First-principles data

GGA-PBEsol predicts that orthorhombic ordered Cs<sub>0.2</sub>Rb<sub>0.8</sub>I (Immm, orthorhombic) has a Debye characteristic temperature from elastic data of 105.8 K.